Crystal  Space group  Theory  Result
Re5GeB2  I4/mcm  DFT-r2SCAN  shear modulus 84 GPa; Young's modulus 232 GPa
tetragonal Ca2ThIr2  I4/mmm  DFT-r2SCAN  bulk modulus B0 49 GPa
triclinic Ca4Sc7HfZr4AsS23  P1  r2SCAN+rVV10  E_f -2.09 eV/atom
Ca2AgGaTe4  I-42m  DFT-HSE06  calculated E_gap 2.15 eV
tetragonal Ba2MgGe2O7  P-421m  DFT-HSE06  calculated smallest direct gap 5.66 eV; ρ 4.71 g cm⁻³; energy relative to competing phases -19 meV per atom
Ti11Ta7Sn9C12  P31m  DFT-r2SCAN  volume 14.5 Å³/atom
Al2BiSb  I-42d  DFT-HSE06  calculated smallest direct gap 1.27 eV; calculated Eg (with SOC) 0.85 eV
rhombohedral RuPt2Au2  R-3m  DFT-r2SCAN  magnetic moment per atom 0.00 μB per atom